Computed values

When AgBr₄Na in P2₁/c, No. 14 is calculated with HSEsol, the calculated band gap is 1.4 eV. We ran r²SCAN+rVV10 on BrGdO in P4/nmm, No. 129 and found that its density is 6.89 g/cm³, its energy above competing phases is -133 meV/atom and its cohesive energy is 6.09 eV/atom. When CN₃U₄ in Pm3̄m, No. 221 is calculated with r2SCAN, the net moment is 0.0 μB per atom. When LuS₂Tl in P6₃/mmc, No. 194 is calculated with HSE06, the net moment is 0.0 μB per atom.